When HfPd3Ga2 in P-3m1 is calculated with r²SCAN, the unscreened plasma energy of the conduction electrons is 4.46 eV, the smallest principal value of unscreened ħω_p is 3.35 eV, the first (lowest) plasmon energy is 13.89 eV, the LSPR quality factor −ε′/ε″ (λ = 633 nm) is 0.13, the total solar absorptance of an opaque surface is 43 % and the visible transmittance T_vis at a film thickness of 10 nm is 35 %.
When K5AsS4Cl2 in Amm2 is calculated with r2SCAN+rVV10, the shortest As–S bond length is 2.17 Å, the shortest K–S bond length is 3.08 Å and the shortest K–Cl bond length is 3.10 Å.
When HfRuPdGa in I-4m2 is calculated with r²SCAN, the volume per atom is 15.6 Å^3/atom.
We ran r²SCAN on Ta4Mo3Pt in Pmmm and found that its shortest Ta–Mo bond length is 2.72 Å and its shortest Ta–Pt bond length is 2.79 Å.